Simulation summary

| Formula | Symmetry | Case | Theory | Remark | Result |
|---|---|---|---|---|---|
| Ba1 Pt1 Zn1 | P63/mmc | Zn_Pt⁰ center, 36-atom cell, from the pure elements | PET-OMAD-S (machine-learned potential) | - | formation energy E_f 1.3 eV |
| FeSn2 | Fmmm | Si substituting for Sn (site 2 of 2), 1 in 24 | LDA | - | N(E) within ~0.4 eV of EF 0.534 states/eV per atom; net μ_spin per cell 0.000 μB; maximum spin magnetic moment on a single atom 1.915 μB |
| Pb8 S5 Se3 | P-1 | Bi_Se center (site 1 of 2), 1 in 6 | BEEF-vdW | doubtful | net μ_spin per cell 0.166 μB; maximum spin magnetic moment on a single atom 0.034 μB |
| Ru3 Sc1 Sn2(10-10) slab | P-3m1 | 7.8 Å film | r2SCAN | - | WF 4.0 eV |